Calculated properties

Q: What does DD-PBE0 on HSE06 geometries give for a vacancy–Ba defect pair (V_O–Ba_Hf) in monoclinic HfO2 in P21/c, no. 14 (charge -1, spin 1/2, on the O site with 3 Hf at a mean 2.08 Å, about C1 symmetry, nucleus: Ba with 8 O at 2.38 to 3.37 Å, part of the defect, 3.54 Å from the atom with the most spin) (remark: the isotropic part lacks core polarization)?
A: The isotropic ¹³⁷Ba hyperfine coupling a is 453 MHz and the anisotropic ¹³⁷Ba hyperfine parameter b (A∥ = a + 2b) is 46.8 MHz.

Task: estimate the r2SCAN on HSE06 geometries result for Ba at the Zr position (Ba_Zr) in monoclinic ZrO2 in P21/c, no. 14 (charge -1, spin 1/2, about C1 symmetry, nucleus: Ba with 8 O at 2.39 to 3.28 Å, part of the defect, 4.45 Å from the atom with the most spin) (remark: this charge is never the stable one; the isotropic part lacks core polarization).
Answer: isotropic ¹³⁷Ba hyperfine coupling a 95.2 MHz and anisotropic ¹³⁷Ba hyperfine parameter b (A∥ = a + 2b) 29.9 MHz